Formula, System, Theory, Remark, Quadrupole coupling C_Q of ¹⁷O [MHz]
non-crystalline InGaZnO₄, "O atom (bonded to 1 In and 2 Ga; 2.80 Å from the defect) at an O vacancy (charge +2; the missing O was bonded to 1 In, 2 Ga and 1 Zn; nearest metals Ga at 2.3 Å, In at 2.4 Å, Ga at 2.5 Å, Ga at 2.8 Å and Zn at 2.9 Å)", HSE06 on r2SCAN geometries, such values missed their lab check; a learned potential made the glass, 6.04